| formula | space group | system | functional | surface energy per unit area [J/m^2] |
|---|---|---|---|---|
| FeNi₃Ge₄ | R3, rhombohedral | (11-23) face | r²SCAN | 0.83 |
| iron digermanide | Fm-3m, cubic | (210) face | r²SCAN | 0.84 |